Calculated properties

When C14H12ClNO2 in P-1 is calculated with r2SCAN+rVV10 shifted to the HSE06 gap, the lowest photon energy with direct absorption coefficient α_dir ≥ 1 μm⁻¹ is 4.11 eV, the theoretical onset–gap separation (E_onset − E_gap) is 0.04 eV, the lowest photon energy with direct absorption coefficient α_dir ≥ 10 μm⁻¹ is 4.15 eV, the direct contribution to the absorption coefficient at 589 nm is 0.00 per μm and the ideal solar conversion efficiency of a 0.5 micron thick PV cell without phonon-assisted absorption is 0.0 %.
We ran r2SCAN on Mg5PdAu2In2 in P4/mbm and found that its ρλ product along the least favorable axis is 15.2 ×10⁻¹⁶ Ω m².
We ran r2SCAN+rVV10 on Pu2MgCl6 in C2/m, No. 12 and found that its in-plane hole effective mass is 7.7 m₀, its hole density-of-states effective mass is 12 m₀, its N_v at 300 K is 1.1e+21 cm^-3 and its spacing between the uppermost valence band and the next one of like spin is 0.00 eV.
When PtSi3P2 in P1 is calculated with r2SCAN, the Pugh ratio (K/G) is 1.47, the longitudinal elastic wave velocity (v_l) is 6.81 km/s, the transverse acoustic velocity is 4.07 km/s, the v_m is 4.51 km/s, the Θ_D is 520 K and the κ_L,min is 1.3 W/(m·K).
When La2Co in Pnma is calculated with r2SCAN, the σ_abs/V for a small spherical nanoparticle in water at λ = 400–700 nm is 12 μm²/μm³ and the σ_abs/V for a small spherical nanoparticle in water at λ = 700–1350 nm is 4.6 μm²/μm³.
We ran r2SCAN on Pd3Se8 in R-3, No. 148 and found that its Im ε_inter at ħω = 3 eV is 10 and its Im ε_inter at ħω = 5 eV is 5.1.
When Au6AgGe in P4/mmm, No. 123 is calculated with r2SCAN, the silver 4d density of states at the Fermi energy per eV per silver atom is 0.041, the gold 5d density of states at the Fermi energy per eV per gold atom is 0.099, the germanium 4s density of states at the Fermi energy per eV per germanium atom is 0.089 and the germanium 4p density of states at the Fermi energy per eV per germanium atom is 0.54.
When Sr2CaP4 in Fdd2 is calculated with r2SCAN, the band gap E_g neglecting spin-orbit coupling (r2SCAN) is 1.10 eV.
When K4Ag2AsP in Amm2 is calculated with r2SCAN+rVV10, the energy separation between the two highest valence bands is 0.24 eV.
When BaSr2Ga2Si2 in Immm is calculated with r2SCAN, the modulus of rigidity (G) is 34.9 GPa, the Young's modulus (Y) is 83.5 GPa, the negative ratio of transverse to axial strain is 0.20, the density is 4.27 g cm⁻³, the bulk modulus B is 46.0 GPa and the universal anisotropy factor A_U is 0.11.
When V8Ge2C3N3 in P-3m1, No. 164 is calculated with r2SCAN, the mean Bader effective charge Q_B of V is 1.46 e, the mean Bader effective charge Q_B of Ge is -0.78 e, the mean Bader effective charge Q_B of C is -1.67 e and the mean Bader effective charge Q_B of N is -1.71 e.
We ran r2SCAN on Ga2Sc5Te in I4/mcm, No. 140 and found that its ρλ product along the least favorable axis is 32.0 ×10⁻¹⁶ Ω m² and its transport spin polarization is 31 %.